Calculated properties

| Crystal | System | Functional | Remark | C_Q (e²qQ/h) of ¹⁷O [MHz] |
|---|---|---|---|---|
| melt-quenched amorphous InGaZnO4 (quench rate 270 K/ps) | O atom (bonded to 3 In and 1 Zn; 3.25 Å from the defect) at an O vacancy (charge +2; the missing O was bonded to 1 In, 1 Ga and 1 Zn; nearest metals Ga at 1.7 Å, Zn at 2.4 Å, In at 2.9 Å, Zn at 3.1 Å and In at 3.6 Å) | HSE06 on r2SCAN geometries | such values missed their lab check; a learned potential made the glass; the structure isn't a minimum in HSE06; the sign means little, as η is near 1 | 3.95 |